Calculated properties

Formula & System & Functional & Remark & Result \\
\hline
AlN in non-crystalline form & one Ne atom, lowest-energy interstitial site of one cell, centre 2.26 Å from the nearest pristine host atom, shortest contact with the host Ne···N 2.39 Å & PBE0-D3(BJ) on r2SCAN+rVV10 geometries & not checked against measurements; a learned potential made the glass & solution energy (from the free gas, negative if bound) 1.14 eV \\
oxidative addition Rh(CH$_{2}$CHCH$_{2}$)(CO)$_{2}$(g) + SiH$_{2}$Cl$_{2}$(g) → RhH(CH$_{2}$CHCH$_{2}$)(SiHCl$_{2}$)(CO)$_{2}$(g) & - & PBE0-D3(BJ)//ωB97X-D3(BJ) & the same calculation in ωB97M-V missed its lab check on activation energies; part of the path wasn't followed, so the barrier may be higher; a lower saddle may exist & activation enthalpy at 298 K (from separated reactants, singlet path) -4.6 kJ/mol \\
single Cl adatom on a freestanding 1T-PtSe$_{2}$ monolayer & - & rev-vdW-DF2 & such values missed their lab check & transition level above valence band (+1/0) 0.23 eV; transition level below conduction band (+1/0) 1.07 eV; transition level relative to the vacuum level (+1/0) -5.63 eV; transition level above valence band (0/-1) 0.74 eV; transition level below conduction band (0/-1) 0.56 eV; transition level relative to the vacuum level (0/-1) -5.12 eV \\
am-Ga$_{2}$O$_{3}$ & Ga atom (bonded to 4 O; 3.46 Å from the defect) at an O vacancy holding two H (charge 0; as two H on metals; the missing O was bonded to 3 Ga; nearest metals Ga at 1.8 Å, Ga at 1.8 Å, Ga at 2.5 Å, Ga at 3.1 Å and Ga at 3.5 Å) & r2SCAN & not checked against measurements; a learned potential made the glass; with the core hole its sign may differ & initial-state Ga 1s binding-energy shift (relative to its element's mean in the defect-free film) 0.46 eV; initial-state Ga 1s binding-energy shift (relative to the same atom without the defect) 0.15 eV \\
P substituting for one Ru atom 3.9 Å beneath the stepped Ru(10$\bar{1}$5) surface & - & RPBE on rescaled rev-vdW-DF2 geometries & the same calculation in rev-vdW-DF2 missed its lab check on pure metals & substitution energy (P taken from gaseous PH3 minus 3/2 H2, Ru returned to solid Ru) 0.67 eV \\
gaseous B(CH2SiMe3)Cl2 & name: dichloro(trimethylsilylmethyl)borane & ωB97M-V//ωB97X-D3(BJ) & - & C 2p share of the orbital emptied by vertical ionization 59 %; Cl 3p share of the orbital emptied by vertical ionization 18 %; Si 3p share of the orbital emptied by vertical ionization 12 %; H 1s share of the orbital emptied by vertical ionization 5 %; root-mean-square radius of the orbital emptied by vertical ionization 2.2 Å \\
an isolated pair of neutral Cr and La atoms & lowest electronic state found, classical scattering by the repulsive part of the potential, by centre-of-mass energy & scalar-relativistic ωB97M-V & not checked against measurements & momentum-transfer cross section (at 100 eV) 4.19 Å²; momentum-transfer cross section (at 300 eV) 2.69 Å²; momentum-transfer cross section (at 1000 eV) 1.48 Å²; momentum-transfer cross section (at 3000 eV) 0.782 Å² \\
three-step Ir(MeCp)(COD)/O$_{2}$/NH$_{3}$ process for thermal ALD of Ir on Ir(111) & doses: 10 Pa for 2 s then 100 Pa for 10 s then 100 Pa for 10 s, with 5 s purges, cod: 1,5-cyclooctadiene & a mean-field microkinetic model on r2SCAN+rVV10//rev-vdW-DF2 (worse than guessing on published processes) & this model missed its lab check; the model has no sink for the precursor's carbon, so any that stays limits growth; no growth of Ir, with solid C favoured; that may be false, as this functional puts deposition too far uphill; not yet steady & net Ir growth per cycle (100 °C) 0.00 atoms/nm² \\